## (0001) surface of β-Si3N4 with 6.0 NH2 nm⁻² and 6.0 NH nm⁻², etch step (*N)2(*NH)Si(NH2) + H2O(g) → (*N)(*NH)Si(NH2)(OH) + *NH (H2O breaking the Si-N back bond (to *N)), 1.50 nm² supercell
HSE06-D3(BJ)//r2SCAN+rVV10 results
remark: not checked against measurements
E_ads of the reactant prior to reaction (more negative = stronger binding): -0.45 eV
E(product) − E(separated reactants): 1.01 eV
ΔE (separated reactants → product, best site): 0.12 eV

## Cl-passivated Ge(111), reaction H(g) + Cl* → HCl(g) (abstraction by a radical) at a surface Ge atom, 1.25 nm² supercell
HSE06-D3(BJ)//r2SCAN+rVV10 with a CCSD(T) cluster correction results
remark: not checked against measurements
adsorption energy before reaction, E(adsorbed) − E(separated): -0.02 eV
reaction energy from separated reactants to separated products: -0.94 eV
reaction energy excluding product desorption (separated reactants to adsorbed products): -1.10 eV
energy cost of desorbing the gaseous product from the surface: 0.16 eV

## H-covered Si(110), reaction Ge2H6(g) + H* → GeH3* + GeH4(g) (exchange with a surface group; the molecule's Ge atom gives one of its own H atoms to the leaving group, and takes the surface's) at a surface Si atom, 1.25 nm² cell
HSE06-D3(BJ)//r2SCAN+rVV10 results
remark: not checked against measurements
adsorption energy before reaction, E(adsorbed) − E(separated): -0.36 eV
reaction energy from separated reactants to separated products: -0.18 eV
reaction energy excluding product desorption (separated reactants to adsorbed products): -0.43 eV
energy cost of desorbing the gaseous product from the surface: 0.24 eV

## bare alpha-Al2O3(0001), ligand transfer O* + CF4 → O-CF3* + F*, which hands F to a top Al atom (originally bonded to 3 O), 1.37 nm² supercell
r2SCAN+rVV10 results
remark: not checked against measurements
E_ads of the reactant prior to reaction (more negative = stronger binding): -0.45 eV
ΔE (separated reactants → product, best site): -1.61 eV

## adsorbate-free rutile-type TiO2(110), etch step PF3(g) → F (on 1 Ti) + PF2 (on 1 O and 1 Ti) (PF3 breaking its P-F bond), 1.15 nm² supercell
RPBE//r2SCAN+rVV10 results
remark: not checked against measurements; sensitive to the slab's thickness
E_ads of the reactant prior to reaction (more negative = stronger binding): 0.28 eV
E(product) − E(separated reactants): -0.54 eV

## H-covered 4H-SiC(0001), reaction SiCl2(g) + H* → SiHCl2* (insertion in a surface bond) at a surface Si atom, 0.98 nm² supercell
r2SCAN+rVV10 results
remark: not checked against measurements
adsorption energy before reaction, E(adsorbed) − E(separated): -0.32 eV
energy of the product relative to the separated reactants: -1.33 eV

## α-cristobalite SiO2(101) with 4.9 single silanols per nm², reaction O-Hf(NEt2)3* + NH3 → O-Hf(NH2)(NEt2)2* + HNEt2 (co-reactant's ligand exchange; following O-H* + Hf(NEt2)4 → O-Hf(NEt2)3* + HNEt2; the grafted Hf is bonded to one O and one OH of the surface), 1.63 nm² cell
HSE06-D3(BJ)//r2SCAN+rVV10 results
remark: not checked against measurements
adsorption energy before reaction, E(adsorbed) − E(separated): -0.66 eV
reaction energy from separated reactants to separated products: 0.30 eV
reaction energy ΔE, separated reactants → separated products, at the most favorable site found: -0.06 eV
reaction energy excluding product desorption (separated reactants to adsorbed products): -0.09 eV
energy cost of desorbing the gaseous product from the surface: 0.39 eV

## otherwise H-saturated Si(110), reaction PH3(g) → PH2* + H* (dissociative adsorption) at two bonded surface atoms (bare Ge and bare Ge), 1.25 nm² supercell
HSE06-D3(BJ)//r2SCAN+rVV10 results
remark: not checked against measurements
adsorption energy before reaction, E(adsorbed) − E(separated): -1.03 eV
energy of the product relative to the separated reactants: -1.82 eV

## mixed-dimer (2×4) reconstruction of clean InP(001), reaction Al(CH3)3(g) → Al(CH3)2* + CH3* (dissociative adsorption; Al(CH3)2 goes to the P atom and CH3 to the In atom) at the two atoms of one dimer (bare In and bare P), 2.77 nm² supercell
HSE06-D3(BJ)//r2SCAN+rVV10 results
remark: not checked against measurements
adsorption energy before reaction, E(adsorbed) − E(separated): -1.26 eV
energy of the product relative to the separated reactants: -1.20 eV

## amorphous HfO2 with 6.7 F/nm², ligand transfer F* + SiBr4 → Br* + SiFBr3, which hands Br to a top Hf atom (originally bonded to 5 F and 1 O), 1.19 nm² supercell
RPBE//r2SCAN+rVV10 results
remark: not checked against measurements; one patch of a glass that a learned potential made; the surface is metastable, as it has a lower form
E_ads of the reactant prior to reaction (more negative = stronger binding): 0.37 eV
reaction energy from the separated reactants to the separated products: -0.13 eV
E(adsorbed products) − E(separated reactants): 0.24 eV
desorption energy of the gaseous reaction product: -0.38 eV

## hydroxylated rutile-SnO2(110) carrying 4.7 terminal OH nm⁻² and 4.7 bridging OH nm⁻², reaction O-H* + ZnCl2 → O-ZnCl* + HCl (first ligand exchange), 1.29 nm² supercell
rev-vdW-DF2//r2SCAN+rVV10 results
remark: not checked against measurements; sensitive to the slab's thickness
adsorption energy before reaction, E(adsorbed) − E(separated): -1.15 eV
reaction energy from separated reactants to separated products: 0.08 eV
reaction energy excluding product desorption (separated reactants to adsorbed products): -0.34 eV
energy cost of desorbing the gaseous product from the surface: 0.42 eV

## six-coordinate site of α-AlF3(01-12), ligand transfer F* + BCl3 → Cl* + BFCl2, which hands Cl to a top Al atom (originally bonded to 6 F; already with 1 Cl in place of as many F), 1.92 nm² supercell
ωB97M-V//r2SCAN+rVV10 results
remark: not checked against measurements
E_ads of the reactant prior to reaction (more negative = stronger binding): -1.05 eV

## H-passivated GaN(0001), reaction GaH(g) + H* → GaH2* (insertion in a surface bond) at a surface Ga atom, H-covered to 0.75 monolayer, 1.05 nm² periodic surface cell
RPBE//r2SCAN+rVV10 results
remark: not checked against measurements
adsorption energy before reaction, E(adsorbed) − E(separated): -1.90 eV
energy of the product relative to the separated reactants: -1.63 eV